Simulation summary

1. a-SiO2 with a surface OH coverage of 4.1 per nm², bis(hexafluoroacetylacetonato)copper adsorbed on a full inhibitor layer of (dimethylamino)trimethylsilane (bound by SiMe3(NMe2) + H* → SiC3H9* + C2H7N; 2.8 per nm²), 1.45 nm² cell: r2SCAN+rVV10 (remark: crowded by its periodic images; one patch of a glass that a learned potential made; the slab has a lower form) shortest distance from the molecule's Cu to an inhibitor's H 2.56 Å, height of the precursor's Cu relative to the undisturbed layer's topmost non-H atom 2.2 Å, total Bader charge of the adsorbed molecule -0.06 e